DFT results

formula & symmetry & system & method & remark & result \\
\hline
B12 Zr1 & Fm-3m & r2SCAN structure & r2SCAN with spin–orbit coupling & - & ρ₀λ figure of merit in the constant-mean-free-path approximation 13.1 ×10⁻¹⁶ Ω m² \\
3C-SiC & F-43m & cadmium substitutional on carbon (CdC) & HSE06 & - & d$_{min}$(Cd–Si), q = +4 2.41 Å; Δr(Cd) from the lattice site, q = +4 0.01 Å; d$_{min}$(Cd–Si), q = +3 2.36 Å; Δr(Cd) from the lattice site, q = +3 0.35 Å; d$_{min}$(Cd–Si), q = +2 2.35 Å; Δr(Cd) from the lattice site, q = +2 0.41 Å \\
fcc Ir(111) / δ-Ni2Si(010) junction & - & listed from the bottom up, matched at 11:2 surface cells, strained by up to 2%, each crystal's close-packed rows turned from the last one's by 1° & r2SCAN + Landauer transport & this method missed its lab check on sharp joins of pure metals; an idealized interface; may not be converged & RA product 1.16 fΩ m²; mean electron reflection probability for incidence from the lower Ir 76.0 %; average reflection probability of electrons arriving from the overlying Ni$_{2}$Si 30.5 %; G/A (Landauer) 0.4578 ×10¹⁵ S/m² \\
dissociation of RhCl(CO) into Rh(CO) and Cl in the gas phase & - & - & CCSD(T)//ωB97X-D3(BJ) & not checked against measurements; a ground state's spin is unsure & ΔE$_{diss}$(0 K) 3.28 eV \\
Al7 Ga1 N8 & Cm & boron interstitial (B$_\text{i}$), an ordered alloy & HSE06 & a lower state may be missing; the host's gap may be too narrow; this method missed its lab check & (3+/2+) defect level above the top of the valence band 2.41 eV; (3+/2+) defect level below the bottom of the conduction band 2.82 eV; (2+/+) defect level above the top of the valence band 2.81 eV; (2+/+) defect level below the bottom of the conduction band 2.42 eV; (+/0) defect level above the top of the valence band 3.62 eV; (+/0) defect level below the bottom of the conduction band 1.61 eV \\
selenium vacancy in free-standing single-layer 1T-ZrSe$_{2}$ & - & - & HSE06 & the spin is unsure; a carrier spreads over the cell; such sites, shapes and spins missed their lab check & total spin magnetisation (q = 0) 0.0 μB \\
Al(Me-amd)(CH3) adsorbed on Co(0001) & - & Me-amd: N,N'-dimethylacetamidinate & rev-vdW-DF2 & - & net charge of the adsorbed species by Bader analysis 0.62 e; work function change upon adsorption at one adsorbate per 0.85 nm² -1.53 eV; highest harmonic vibrational frequency of the adsorbate 3042 cm-1 \\
t-phase Hf$_{0.5}$Zr$_{0.5}$O$_{2}$ (space group P42/nmc) with 12.5 cation% Gd and 12.5 cation% Ta & - & stress-free, one quasi-random Hf12Zr12Gd4Ta4O64 cell & PBEsol & not checked against measurements & minimum pseudocubic lattice parameter 5.100 Å; intermediate pseudocubic lattice constant 5.111 Å; longest pseudocubic lattice constant 5.179 Å \\
B2 on Al-terminated RuAl(100) & - & - & rev-vdW-DF2 & - & net charge of the adsorbed species by Bader analysis -2.40 e; work function change upon adsorption at one adsorbate per 1.07 nm² 0.55 eV; highest harmonic vibrational frequency of the adsorbate 966 cm-1 \\
the CsCl-type IrAl(110) / about 10 Å of melt-quenched TiN / CsCl-type IrAl(110) junction & - & mean of 3 small samples, listed from the bottom up, close-packed rows parallel & r2SCAN & this method missed its lab check; a learned potential made the glass & minimum rigid work of separation over all cuts 3.32 J m-2; relaxed work of separation at the weakest unrelaxed cut 2.19 J m-2 \\
an isolated pair of neutral Cs and Lu atoms & - & lowest electronic state found, positive if the Lu end is positive & scalar-relativistic r2SCAN & - & dipole moment at a separation of 1.5 Å -0.17 D; dipole moment at a separation of 1.6 Å -0.64 D; dipole moment at a separation of 1.8 Å -1.79 D; dipole moment at a separation of 2 Å -2.40 D; dipole moment at a separation of 2.2 Å -3.15 D; dipole moment at a separation of 2.4 Å -4.15 D \\
Ge & Fd-3m & under a constant hydrostatic tension of 2 GPa & RPBE & - & lattice constant a 5.899 Å \\
Pt2Mo-type VNi$_{2}$ & Immm & - & r2SCAN & not checked against measurements & combined area of the spin-up and spin-down Fermi surfaces 44.8 Å⁻²; average Fermi velocity 4.12 ×10⁵ m/s; density of states at the Fermi level 0.820 states/(eV atom) \\
reaction Ru(Me-amd)2* + O* → Ru(Me-amd)* + CH3NC(CH3)(O)NCH3* on Ru(0001) & - & Me-amd: N,N'-dimethylacetamidinate & optB88-vdW//rev-vdW-DF2 & this method puts whole depositions too far uphill & reaction energy for separately adsorbed reactants and products 1.33 eV \\
atomic H adsorbed on Si-terminated tetragonal MoSi2(112) precovered with 16.9 F per nm² & - & 1.24 nm² cell & optB88-vdW//rev-vdW-DF2 & the same calculation in rev-vdW-DF2 missed its lab check on clean surfaces; the surface itself rearranges; may include a further rebuilding of the surface & formation energy E$_{f}$ with respect to gaseous H$_{2}$ 0.01 eV; shift in adsorption energy vs. the clean surface (positive if weaker) 0.54 eV \\
H interstitial in amorphous In-Ga-Zn-O (In:Ga:Zn = 3:1:2) & - & charge +1, as a hydroxyl whose O is bonded to Ga at 1.87 Å, Zn at 1.92 Å, with the next O 1.57 Å from H & r2SCAN & a learned potential made the glass; this method's wavenumbers just missed their lab check & ω(O-H), harmonic stretch 3148 cm-1; O–H bond length 0.989 Å; Bader atomic charge of H 0.62 e \\
bare W(110) & - & Cl atom (bonded to 3 W of the surface; one of 2 alike) of reacted SiH2Cl2 (split into SiH2 (on W) and 2 × Cl (on W)), coverage 0.88 per nm² & r2SCAN ΔSCF on r2SCAN+rVV10 geometries & its lab check passed, but had no case like this; other products may be lower & chlorine 2p3/2 electron binding energy below the Fermi level after calibration against a single experimental peak 199.65 eV \\
Gd-substituted m-phase HfO$_{2}$ (P21/c) with a Gd cation fraction of 6.25% and a compensating O-vacancy fraction of 1.56% & - & clamped to the polar phase's (111) plane at +2% biaxial strain, in its own lowest orientation, one quasi-random Hf30Gd2O63 cell & PBEsol & not checked against measurements & minimum pseudocubic lattice parameter 4.965 Å; intermediate pseudocubic lattice constant 5.123 Å; longest pseudocubic lattice constant 5.311 Å \\
Al substituting for Hf at the 180° domain wall on (010) in ferroelectric orthorhombic (Pca2_1) HfO$_{2}$ & - & with the tetragonal pattern kept and the polar layers in register, charge -1, defect at (0, 0, 0) of the non-polar parent's cell, one defect per 53 Å² of wall & r2SCAN+rVV10 & not checked against measurements; uncorrected for its images' field, which can attract the wall & energy difference between the two domains (absolute value) 0.001 eV \\
SiHCl$_{3}$(a) → SiCl$_{3}$(a) + H(a) on the (110) face of CsCl-prototype RuSi terminated by both Ru and Si & - & - & r2SCAN+rVV10//rev-vdW-DF2 & the same calculation in rev-vdW-DF2 missed its lab check; the path may rise further; it probably has a faster way to split; only an estimate, as no saddle converged & E$_{TS}$ − E$_{IS}$, with the adsorbed reactant as initial state 0.07 eV; TS energy vs. gas-phase reactant -0.46 eV \\
reaction in which H$_{2}$O$_{2}$ oxidises the Ge–Ge bond of the germanium model fragment GeH(GeH$_{3}$)(OH)-GeH$_{3}$ in an aqueous medium & - & 3 further explicit waters, etchant at 1 mol/L, multistep oxidation & B3LYP-D4/C-PCM & this method missed its lab check; ωB97M-V's barriers for Ge and SiGe are far above those from measured etch rates & free energy difference at 25 °C between the two points that fix the ωB97M-V barrier (upper minus lower) 138.1 kJ/mol \\
5L-WS$_{2}$ in the AbA/BaB/AbA/BaB/AbA configuration & - & sites lettered from the bottom, anions in capitals & r2SCAN+rVV10 & not checked against measurements & conduction band minimum at 0.53 of the way along Γ–K relative to the top vacuum level -4.104 eV; layer 1 character of the conduction-band minimum (bottom layer = 1) 8 %; layer 2 character of the conduction-band minimum (bottom layer = 1) 25 %; layer 3 character of the conduction-band minimum (bottom layer = 1) 33 %; layer 4 character of the conduction-band minimum (bottom layer = 1) 25 %; layer 5 character of the conduction-band minimum (bottom layer = 1) 8 % \\
isolated slab with 5 metal-atom layers built from bulk ferroelectric Pca21 HfO$_{2}$ in the (111) orientation & - & polar axis c, at +3% biaxial strain, bare & PBEsol on r2SCAN+rVV10 geometries & not checked against measurements & total energy of the uncleaved crystal at matching strain relative to that of undeformed monoclinic bulk (space group P21/c) 123.0 meV per cation; electron potential energy in vacuum outside the positive polar surface minus that outside the negative one -0.73 eV \\
gas-phase reaction Ir(MeCp)(chd) + HF → IrF(chd) + MeCpH & - & chd: 1,3-cyclohexadiene & CCSD(T)//PBE0-D3(BJ) & not checked against measurements; the saddle lies below the separated products; the barrier from the reactants' complex may be much higher & apparent enthalpy barrier of the single step at 298 K, relative to infinitely separated reactants 146.8 kJ/mol \\